1. OsCs2F6 in I4/mmm: DFT (r2SCAN) conduction-band density-of-states effective mass 42 m0, effective density of states in the conduction band at 300 K 6.7e+21 per cm³, ΔE to next CB (same spin) 0.00 eV, m_h* 46 m0, m_h* (DOS) 17 m0, valence band effective density of states N_v at 300 K 1.7e+21 per cm³